Crystal	Case	Method	Remark	¹⁷⁷Hf isotropic hyperfine parameter a_iso [MHz]	¹⁷⁷Hf anisotropic hyperfine parameter b (A∥ = a + 2b) [MHz]
baddeleyite-type hafnia	substitutional vanadium on the hafnium site, charge +2, spin 1/2, about C1 symmetry, nucleus: Hf with 7 O at 2.01 to 2.29 Å, 2.14 Å from the atom with the most spin	DD-PBE0 on HSE06 geometries	hardly checked against measurements for such a metal; a lower, rearranged state exists; the isotropic part lacks core polarization	-17.6	-0.70